Computed values

Calculations on tetragonal Al2Cu5Mg in I41/amd with r2SCAN yield a real permittivity ε′ at 633 nm of 1.5 and an ε″(633 nm) of 11.

Calculations on tetragonal VMoO5 (vanadyl molybdate) in P4/n with GW (G0W0 from r2SCAN) yield a calculated E_gap of 2.3 eV. Experimentally, it has an optical gap of 0.9 eV (direct allowed plot, lower of two edges, photoacoustic spectroscopy).